Computed values

formula; symmetry; system; functional; remark; result
PbN3Cl; P2_1/m, no. 11; under uniaxial strain of +1.6% in the [001] direction; SevenNet-l3i5 (machine-learned potential); doubtful: it relaxed to a cell whose proportions differ from the given one's by over 8%; "strain energy per atom 0.304 meV atom⁻¹; uniaxial stress σ (positive in tension) 0.325 GPa"
Ga3AlP2Sb2; Cmm2; +1.5% uniaxial strain along [001]; SevenNet-0 (machine-learned potential); -; "strain energy per atom 0.906 meV atom⁻¹; uniaxial stress σ (positive in tension) 0.787 GPa"
scheelite-type ZrGeO4; -; -1.6% equibiaxial strain in (100); rigid-ion Morse (force field); -; "strain energy per atom 8.025 meV atom⁻¹; mean in-plane stress σ∥ (positive = tensile) -7.874 GPa"
chalcopyrite AgInSe2; -; under uniaxial strain of -3% in the [110] direction; r²SCAN+D4; -; "strain energy per atom 3.063 meV atom⁻¹; uniaxial stress σ (positive in tension) -1.157 GPa"
CuGa3As2Te2; P-4m2, no. 115; +0.5% equibiaxial strain in (110); PBEsol; -; "strain energy per atom 0.305 meV atom⁻¹; mean in-plane stress σ∥ (positive = tensile) 0.415 GPa"
MgCd7SSe7; P3m1, no. 156; ε_biax = -1.5% in the (0001) plane, all other strains zero; r²SCAN+SOC; -; "strain energy per atom 4.784 meV atom⁻¹; mean in-plane stress σ∥ (positive = tensile) -1.875 GPa"
Cu5Ga; Cmmm, no. 65; +2% equibiaxial strain in (001); HSEsol; doubtful; strain energy per atom 2.046 meV atom⁻¹
cubic diamond (C); -; ε_biax = +3% in the (110) plane, all other strains zero; LCBOP (force field); -; "strain energy per atom 36.05 meV atom⁻¹; mean in-plane stress σ∥ (positive = tensile) 31.60 GPa"
MgLa3Y2; P4/mmm, no. 123; uniaxially strained by +1.5% along [110], zero transverse strain; MACE-MPA-0 (machine-learned potential); -; "strain energy per atom 1.290 meV atom⁻¹; uniaxial stress σ (positive in tension) 0.806 GPa"
MgScPt; Cmcm; -3% biaxial strain in the (001) plane; PET-OMat-S (machine-learned potential); -; "strain energy per atom 18.32 meV atom⁻¹; mean in-plane stress σ∥ (positive = tensile) -5.202 GPa"
Cs2RbTlCl4; I4/mmm, no. 139; uniaxially strained by +2% along [001], zero transverse strain; r²SCAN+D3(BJ)-ATM; -; "strain energy per atom 1.790 meV atom⁻¹; uniaxial stress σ (positive in tension) 0.710 GPa"
Ag2SnGeBr6; R3, no. 146; under uniaxial strain of -1.5% in the [0001] direction; r²SCAN+SOC; -; "strain energy per atom 0.225 meV atom⁻¹; uniaxial stress σ (positive in tension) -0.145 GPa"
Mg3Pd6Ag2Au; C2/m; +1.6% biaxial strain in the (001) plane; SevenNet-l3i5 (machine-learned potential); -; "strain energy per atom 5.253 meV atom⁻¹; mean in-plane stress σ∥ (positive = tensile) 3.102 GPa"
KSrRhH6; F-43m, no. 216; +3% equibiaxial strain in (110); PET-OMAD-S (machine-learned potential); -; "strain energy per atom 4.341 meV atom⁻¹; mean in-plane stress σ∥ (positive = tensile) 1.758 GPa"
Ge5Si2C; P3m1; +0.75% uniaxial strain along [11-20]; SevenNet-0 (machine-learned potential); -; "strain energy per atom 0.186 meV atom⁻¹; uniaxial stress σ (positive in tension) 0.424 GPa"
Ga3Al3TeSe2S3; P31m; -1% biaxial strain in the (0001) plane; LDA; -; "strain energy per atom 1.821 meV atom⁻¹; mean in-plane stress σ∥ (positive = tensile) -1.210 GPa"
YAlO3; R-3c, no. 167; +2.4% equibiaxial strain in (0001); PET-MAD-S 1.6 (machine-learned potential); -; "strain energy per atom 17.77 meV atom⁻¹; mean in-plane stress σ∥ (positive = tensile) 11.25 GPa"
CdCN2; R-3m, no. 166; -1.5% equibiaxial strain in (11-20); r2SCAN; -; "strain energy per atom 3.806 meV atom⁻¹; mean in-plane stress σ∥ (positive = tensile) -2.887 GPa"
ZnN6; C2, no. 5; -2.4% equibiaxial strain in (001); PBEsol; -; "strain energy per atom 2.358 meV atom⁻¹; mean in-plane stress σ∥ (positive = tensile) -1.119 GPa"
ordered In0.5Al0.5N; P3m1, no. 156; uniaxially strained by +1.6% along [1-100], zero transverse strain; r2SCAN; -; "strain energy per atom 2.764 meV atom⁻¹; uniaxial stress σ (positive in tension) 4.337 GPa"
wurtzite-kesterite Ag2ZnSnS4; -; +1.5% equibiaxial strain in (001); PET-MAD-S 1.6 (machine-learned potential); -; "strain energy per atom 2.460 meV atom⁻¹; mean in-plane stress σ∥ (positive = tensile) 1.121 GPa"
RbMgH2F; P4/mmm, no. 123; uniaxially strained by +2.25% along [110], zero transverse strain; SOGGA11; -; "strain energy per atom 1.055 meV atom⁻¹; uniaxial stress σ (positive in tension) 1.307 GPa"
NaLaRuH6; F-43m; +2.25% shear strain between [001] and [110]; PET-OMAD-S (machine-learned potential); -; "strain energy per atom 0.281 meV atom⁻¹; shear stress component 0.506 GPa"
In3GaS3Se3; R3; -3% biaxial strain in the (0001) plane, other dimensions held; PBEsol; -; "strain energy per atom 25.35 meV atom⁻¹; mean in-plane stress σ∥ (positive = tensile) -6.409 GPa"